First-principles data

crystal	system	method	remark	defect level (+1/0) above EV of 4H-SiC [eV]
a C dangling bond (backed by three Si) with added O near the interface of SiO2 on the polar faces of 4H-SiC	0.9 Å into the 4H-SiC from interface 2, the C face, (000-1), of 4H-SiC against SiO2	TASK	one site in one model; a lower structure may be missing; the same calculation in HSE06 missed its lab check	0.40